Calculated properties

Crystal & Case & Theory & Remark & Absolute IR intensity A per cell (E-field perpendicular to the surface) [km/mol] \\
\hline
α-cristobalite SiO$_2$(101) surface with 4.9 single silanol groups per nm² & band of the bend of OH bonded to two Hf (the lower in wavenumber of 2 such; one mode per cell) at the reacting site after the step Hf-O-H* + Hf(NMe2)4 → Hf-O-Hf(NMe2)3* + HNMe2 (earlier: HfCl4 binds at O-H and loses Cl as HCl, then H2O replaces the grafted group's Cl with OH, releasing HCl (three times)), cell area 1.6 nm² & r2SCAN+rVV10 & not checked against measurements; the product may have lower forms & 43 \\